First-principles data

Si–Ge bond oxidation by aqueous HO2⁻ in the Si(OSiH3)3-GeH3 cluster model of native-oxide-covered SiGe, 3 extra explicit H2O, [etchant] = 1 M, multistep oxidation pathway
functional: LC-ωPBE-D3(BJ)/SMD//B3LYP-D4
remark: this method missed its lab check; ωB97M-V's barriers for Ge and SiGe are far above those from measured etch rates
free energy of activation ΔG_act (25 °C, max. rise from reactants or any prior minimum): 61.3 kJ mol⁻¹
log10 of the pseudo-first-order Eyring rate constant per bond in s⁻¹ at 25 °C and 1 mol/L etchant: 2.1

aqueous cleavage of the Si-O bond of Si(OH)3-OAs(OH)2 (a cluster model of arsenic-doped oxide) by water, associative reaction in pure water with 3 more waters included explicitly
functional: PBE0-D3(BJ)/SMD//B3LYP-D4
remark: this method missed its lab check
free energy of activation ΔG_act (25 °C, max. rise from reactants or any prior minimum): 72.8 kJ mol⁻¹
log10(k_Eyring/s⁻¹) per bond at 25 °C in pure water: 0.0